Simulation summary

Q: What does DFT-PBE give for La2O3 (No. 164) (on the lattice of Gd2O3)?
A: The mean NN distance is 2.335 Å and the avg. NN distance at the La site (7 neighbors) is 2.427 Å.

Q: What does PBE+D3(BJ) give for AlB3N4 (No. 25) (at 1.5 GPa)?
A: The unit-cell parameter a is 2.636 Å, the b is 6.150 Å, the c-axis lattice parameter is 4.701 Å, the density ρ is 2.516 g/cm³, the mean NN distance is 1.498 Å and the shortest bond length from N to its first coordination sphere is 1.365 Å.

Task: estimate the DFT-HSE06 result for HfNF (No. 216) (-2.4% uniaxial strain along [111]).
Answer: calculated band gap 5.41 eV

Task: estimate the PBE0@PBE result for Cs3GaP2 (C2/c).
Answer: calculated minimum direct band gap 2.502 eV